Computed values

## Co3Ga2Mn3 (R3m), (11-20) face, slab: large
RPBE results
RPBE-calculated hydrogen adsorption energy ΔE_H*: -0.71 eV
RPBE-calculated chlorine adsorption energy ΔE_Cl*: -1.58 eV
DFT-RPBE ΔΔE_ads(H − Cl): 0.87 eV

## As2CuTb (P4/nmm), (102) face
RPBE results
RPBE-calculated hydrogen adsorption energy ΔE_H*: -0.12 eV
E_ads of CH3 (RPBE): 0.66 eV
RPBE adsorption energy of H relative to that of CH3: -0.77 eV